First-principles data

* bixbyite In2O3(111) ALD starting surface with 3.4 bridging hydroxyls (OH) per nm², reaction O-H* + WF6 → O-WF5* + HF (first ligand exchange), 1.78 nm² surface cell: r²SCAN+rVV10 (remark: this method missed its lab check on barriers; other bonds change too) activation barrier (from the adsorbed state) 0.93 eV, transition-state energy (relative to the separated reactants) -1.37 eV, reverse barrier (from the adsorbed products) 0.71 eV, overall barrier (largest rise from any state to a later one, desorption included) 1.26 eV
* surface reaction BH2N(C(CH3)(NCH3))(CH3)(ads) → BHN(C(CH3)(NCH3))(CH3)(ads) + H(ads) on Ru(0001): harmonic transition-state theory on optB88-vdW//rev-vdW-DF2 (remark: the same calculation in rev-vdW-DF2 missed its lab check on barriers; a lower, chelated state may have been missed) log10 of the forward rate constant in s⁻¹ (200 °C) 12.1, log10 of the forward rate constant in s⁻¹ (300 °C) 12.4, log10 of the forward rate constant in s⁻¹ (400 °C) 12.6
* gaseous GaMe2(OtBu), name: (tert-butoxo)dimethylgallium: G0W0@ωB97X-D3(BJ)//ωB97X-D3(BJ) (remark: not checked against measurements) binding energy of occupied level 14 (counted from the highest, with levels of like energy grouped) 22.2 eV, binding energy of occupied level 15 (counted from the highest, with levels of like energy grouped) 22.3 eV, binding energy of occupied level 16 (counted from the highest, with levels of like energy grouped) 24.4 eV, binding energy of occupied level 17 (counted from the highest, with levels of like energy grouped) 25.7 eV, binding energy of occupied level 18 (counted from the highest, with levels of like energy grouped) 25.7 eV, binding energy of occupied level 19 (counted from the highest, with levels of like energy grouped) 29.8 eV
* Co (P63/mmc), freestanding 0.79 nm (0001) film, slab of 4 atomic layers, ordered H adlayer (9.6 atoms/nm²) on the top surface: DFT-PBEsol (remark: this method missed its lab check on elements' work functions) work function (mean of the top and bottom faces) 5.08 eV
* (100)-oriented Si0.5Ge0.5 with a 2×1 surface whose dimer atoms each carry one H, etch step (*Ge)2(*SiH)Ge• + CH3F(g) → (*Ge)2(*SiH)GeF + CH3(g) (the dangling bond taking F from CH3F), 1.22 nm² surface cell: r²SCAN+rVV10 (remark: its k-points omit Γ, so the gap may be too wide; one random arrangement of the alloy) highest occupied level of the slab (before the step, relative to vacuum) -5.01 eV, lowest unoccupied level of the slab (before the step, relative to vacuum) -4.12 eV, highest occupied level of the slab (after the step, with any gaseous product gone, relative to vacuum) -5.38 eV
* protonolysis reaction Sn(OH)2Cl2(g) + H2O(g) → Sn(OH)3Cl(g) + HCl(g): ωB97X-D3(BJ) activation entropy at 298 K and 1 bar (from separated reactants, singlet path) -163.1 J/(mol K), zero-point contribution to the activation enthalpy (from separated reactants, singlet path) -1.5 kJ/mol
* In-Zn-O in the amorphous phase (In:Zn at. ratio 5:1), O atom (bonded to 2 In and 1 Zn; 3.68 Å from the defect) at two interstitial H from a split H2 (charge 0; as one H on metal and a hydroxyl; the metals nearest to either H are In at 1.8 Å, Zn at 2.3 Å, In at 2.6 Å, In at 2.8 Å and In at 3.2 Å): HSE06 on r²SCAN geometries (remark: such values missed their lab check; a learned potential made the glass) quadrupole coupling C_Q of ¹⁷O 2.87 MHz
* inward diffusion of N at the Si/Ti-terminated Ti5Si3(0001) surface, the most weakly bound atom of an adsorbed layer of 4.2 N atoms/nm² (2 per cell), with the others left on the surface, from its most stable site up to 2.15 Å deep to that 2.15 to 4.3 Å deep: BEEF-vdW on rescaled rev-vdW-DF2 geometries (remark: not checked against measurements) overall barrier (without zero-point energy) 2.62 eV